Compound & System & Theory & Remark & Quadrupole coupling C_Q of ¹⁷O [MHz] \\
\hline
a-InGaZnO₄ & O atom (bonded to 1 In, 1 Ga and 1 Zn at 1.83 to 2.18 Å), quenched sample no. 4, free of defects & r²SCAN with semicore states & such values missed their lab check; a learned potential made the glass & 5.27 \\